* CH₃CHOH on (111)-oriented iridium with a preadsorbed MeCp density of 1.9 × 10¹⁴ cm⁻², 1.61 nm² surface supercell: optB88-vdW//rev-vdW-DF2 (remark: the same calculation in rev-vdW-DF2 missed its lab check on clean surfaces) formation energy relative to CH₄(g), H₂O(g) and H₂(g) 1.20 eV
* Ti(N(CH3)2)2Cl adsorbed on Al-terminated Al3Ti(110) precovered with 8.6 C per nm², 1.4 nm² surface supercell: rev-vdW-DF2 (remark: this method missed its lab check on clean surfaces; the surface itself rearranges; the layer rearranges into a higher form than its reference, and a lower one may exist; an adsorbed state may be short-lived; the layer has a lower arrangement that the search missed; may include a further rebuilding of the surface) energy of formation from Ti(s), CH₄(g), NH₃(g), HCl(g) and H₂(g) -2.13 eV, E_ads − E_ads(clean surface), positive if weaker -1.57 eV
* Zr(CH3)CpCl2 adsorbed on Al-terminated D023-ZrAl3(110): r2SCAN+rVV10//rev-vdW-DF2 (remark: the same calculation in rev-vdW-DF2 missed its lab check) reaction energy to form it from solid zirconium and gaseous CH₄, HCl and H₂ 1.18 eV
* substitutional N on the O site in amorphous Ga-Zn-O (Ga:Zn = 2:1), O site, pre-defect bonds 1.83/1.84 Å to Ga and 2.02 Å to Zn, EF = EC, vs. ½N₂ and ½O₂: r²SCAN (remark: a learned potential made the glass; not checked against measurements, and a related check on crystals missed; one site in one model) energy required to form the defect in charge state +1 6.28 eV, energy required to form the defect in charge state -1 4.06 eV
* O-vacancy defect in an a-In-Sn-O film composition of In:Sn = 1:1 (atomic), O environment 2In + 2Sn, 3-site mean, EF at the conduction band edge, with respect to ½O₂: HSE (remark: a learned potential made the glass; not checked against measurements) energy required to form the defect in charge state +2 2.47 eV
* In vacancy near the interface of Al₂O₃ on cation-terminated In₀.₅Ga₀.₅As(001), 9.3 Å into the In0.5Ga0.5As from interface 2, the lower cation-terminated (001) face of In0.5Ga0.5As against Al2O3, at a site bonded to 4 As, Fermi level at the VBM of In0.5Ga0.5As, against tetragonal In: HISS (remark: one site in one model; the defect moves or rebonds away from this site; a hybrid's energy for a metal is a doubtful reference; not checked against measurements) formation energy of the +3 charge state 2.85 eV, formation energy of the +2 charge state 3.39 eV, formation energy of the +1 charge state 3.45 eV
* Al(CH3CH(CH2)CH3)(acac) adsorbed on Al-terminated Ni2Al3(10-11), acac: acetylacetonate: RPBE//rev-vdW-DF2 (remark: the same calculation in rev-vdW-DF2 missed its lab check) reaction energy to form it from solid aluminum and gaseous CH₄, H₂O and H₂ 7.16 eV
* near-interface hydrogen interstitial in a-HfO₂/ML-WSe₂, 5.3 Å into the amorphous HfO2 from interface 1, bonded to 1 O at charge +1, bonded to 3 Hf at charge -1, Fermi level at the VBM of monolayer WSe2, against H2 molecules: r2SCAN+rVV10 (remark: one site in one model; not checked against measurements) formation energy of the 0 charge state 2.42 eV, formation energy of the -1 charge state 2.16 eV
* adsorbed Al(CH₃)₂ on the Al-terminated (001) surface of θ-CuAl₂ with a 1-dimethylamino-2-propoxide (dmap) precoverage of 2.2 per nm², 1.83 nm² cell, dmap: 1-dimethylamino-2-propoxide: RPBE//rev-vdW-DF2 (remark: the same calculation in rev-vdW-DF2 missed its lab check on clean surfaces; the surface itself rearranges) formation energy referenced to solid Al and gas-phase CH₄ and H₂ 2.10 eV
* CH3CHI adsorbed on Ru(0001) precovered with 2.5 acac per nm², 1.59 nm² cell, acac: acetylacetonate: r2SCAN+rVV10//rev-vdW-DF2 (remark: the same calculation in rev-vdW-DF2 missed its lab check on clean surfaces) formation energy relative to CH₄(g), HI(g) and H₂(g) 1.25 eV
* interstitial carbon close to the interface of Al₂O₃ with the (0001) face of 4H-SiC, 3.6 Å into the 4H-SiC from interface 2, the C face, (000-1), of 4H-SiC against Al2O3, bonded to 1 C + 3 Si at charge +2, bonded to 1 C + 3 Si at charge -2, Fermi level at the VBM of 4H-SiC, against graphite: HSE (remark: one site in one model; includes a wider rearrangement of the stack; not converged with the cell's size; not checked against measurements) formation energy of the +1 charge state 2.80 eV, formation energy of the -2 charge state 7.99 eV
* Al(CH₂CHCH₂)(N(CH₃)₂) adsorption on Al-terminated NiAl(100): rev-vdW-DF2 (remark: this method missed its lab check) reaction energy to form it from solid aluminum and gaseous CH₄, NH₃ and H₂ 2.06 eV
* H adatom on F-precovered (5.1 per nm²), Si-terminated IrSi(011) (axes b < a < c), 1.57 nm² surface supercell: rev-vdW-DF2 (remark: this method missed its lab check on clean surfaces) formation energy referenced to gas-phase H₂ -0.59 eV, E_ads − E_ads(clean surface), positive if weaker -0.23 eV
* O interstitial near the interfaces of Hf₀.₅Zr₀.₅O₂ on SiO₂ on Si(001), 3.2 Å into the amorphous Hf0.5Zr0.5O2 from interface 3, the second interface of SiO2 with Hf0.5Zr0.5O2, bonded to 1 Hf + 2 Zr at charge -2, Fermi level at the VBM of Si, against O2 molecules: HSE (remark: one site in one model; not converged with the cell's size; not checked against measurements) formation energy of the -2 charge state -2.58 eV
* SiH₃SiH₂SiH₂ on Si-terminated tetragonal MoSi₂(112) with 14.5 preadsorbed F atoms per nm², 1.24 nm² surface supercell: RPBE//rev-vdW-DF2 (remark: the same calculation in rev-vdW-DF2 missed its lab check on clean surfaces; the surface itself rearranges; the layer rearranges into a higher form than its reference, and a lower one may exist; the layer has a lower arrangement that the search missed; may include a further rebuilding of the surface) ΔE_form (ref. SiH₄(g) and H₂(g)) 1.37 eV, E_ads − E_ads(clean surface), positive if weaker 1.56 eV
* N_O substitutional defect near the SiO₂/GaN interface, polar-face model, 6.0 Å into the amorphous SiO2 from interface 2, the N face, (000-1), of GaN against SiO2, at a site bonded to 2 Si, Fermi level at the VBM of GaN, against N2 molecules and O2 molecules: HISS (remark: one site in one model; includes a wider rearrangement of the stack; not converged with the cell's size; not checked against measurements) formation energy of the +3 charge state 1.16 eV, formation energy of the +2 charge state 2.22 eV